formula  space group  system  theory  computed bandgap [eV]
Sc3Au4  I4/mmm  -  HSE06 hybrid DFT  0.00
Sr2Zn3Al  P-6m2  -  SG4  0.00
Pb3STe2  C2/m  -  HISS  1.08
YScRuAg  P4mm  (110) surface, 11.7 Å film  HSE12s+SOC  0.00